Computed values

Crystal & Case & Method & Surface preparation energy (distortion to the adsorption geometry) [eV] & Deformation energy of the adsorbate [eV] & ΔE$_{int}$ of the deformed adsorbate and slab [eV] & E$_{ads}$,nl (nonlocal dispersion part of the adsorption energy) [eV] & ZPE change on adsorption [eV] & Highest harmonic vibrational frequency of the adsorbate [cm⁻¹] \\
\hline
OH adsorbed on fluorinated monoclinic ZrO$_{2}$(001) with 7.5 bridging F per nm² & non-dissociative adsorption, θ = 0.93 nm⁻² & r2SCAN+rVV10 & 0.29 & 0.01 & -1.56 & -0.12 & 0.11 & 3770 \\